First-principles data

An O atom (bonded to 1 In, 1 Ga and 2 Zn; 2.64 Å from the defect) at an O vacancy (charge 0; the missing O was bonded to 1 In, 2 Ga and 1 Zn; nearest metals In at 1.4 Å, Ga at 1.8 Å, Zn at 2.5 Å, Ga at 2.5 Å and Ga at 3.5 Å) in non-crystalline In–Ga–Zn oxide with [In]:[Ga]:[Zn] = 1:2:1 was studied in r2SCAN (remark: not checked against measurements; a learned potential made the glass; with the core hole its sign may differ), where its initial-state O 1s core-level shift (CLS) from the mean O binding energy in the defect-free film equals 0.44 eV and its initial-state O 1s core-level shift (CLS) from the same atom's binding energy in the pristine structure equals 0.33 eV.